Computed values

| crystal | space group | system | functional | remark | conduction-band effective mass [mₑ] |
|---|---|---|---|---|---|
| ScZnInO4 | R3m | - | PBEsol | - | 0.31 |
| monoclinic ordered Ga₀.₂₅Al₀.₇₅As₀.₂₅Sb₀.₇₅ | Cm, No. 8 | +2% biaxial strain in the (100) plane, other dimensions held | PBE+D3(BJ) | doubtful: the gap is so narrow that the bands may be inverted | 0.04 |
| trigonal Ga₂InYO₆ | P3̄m1, No. 164 | +3% biaxial strain in the (0001) plane | PBEsol | - | 0.29 |
| ZrTiO4 | Cmmm | - | r2SCAN | doubtful | 0.95 |
| mullite-type Al₄Bi₂O₉ | - | -2.25% biaxial strain in the (001) plane | LAK | - | 0.58 |
| orthorhombic SnAg₂BaS₄ | I222, No. 23 | - | GLLB-SC | - | 0.35 |
| monoclinic SnGeO₃ | C2/m, No. 12 | +1.5% biaxial strain in the (001) plane | vdW-DF-cx | - | 0.47 |
| Ga2SeS | - | sheet, +2% uniaxial strain along a shortest lattice vector, other dimensions held | PBE | - | 0.19 |
| ZnSn3O4 | P4mm | - | PBE+D3(BJ) | - | 0.49 |
| delta-H₃AlO₃ | - | +2% biaxial strain in the (001) plane, other dimensions held | LDA | - | 0.43 |
| nitratine (nitrate of soda) | - | -1% uniaxial strain along [11-20] | PBEsol | - | 2.42 |
| orthorhombic ordered Sc₀.₈In₀.₂N | Immm, No. 71 | - | r2SCAN | - | 0.34 |
| orthorhombic LaOH | Fddd, No. 70 | at 3 GPa | PBE | - | 0.56 |
| rhombohedral GaLiF₄ | R3̄m, No. 166 | - | LDA | - | 0.58 |
| trigonal ordered TlAlS₀.₅Se₁.₅ | P3m1, No. 156 | - | PBE | - | 0.10 |
| Sc2AlBN4 | Pm | - | PBEsol | doubtful: the gap is so narrow that the bands may be inverted | 0.53 |